Calculated properties

| Formula | Case | Method | Remark | Nuclear quadrupole coupling constant C_Q of ⁶⁷Zn [MHz] |
|---|---|---|---|---|
| amorphous In-Ga-Zn oxide (In:Ga:Zn = 1:3:6) | Zn atom (bonded to 4 O; 3.54 Å from the defect) at an O vacancy holding one H (charge -1; as H on metal; the missing O was bonded to 1 In, 1 Ga and 2 Zn; nearest metals Zn at 1.9 Å, Zn at 2.0 Å, Ga at 2.0 Å, In at 2.2 Å and Zn at 2.8 Å) | HSE06 on r2SCAN geometries | such values missed their lab check; a learned potential made the glass; it may ionize in a larger cell; metals trap two of the electrons, and in HSE06 such forms are almost never as stable as charge +1 | 12.5 |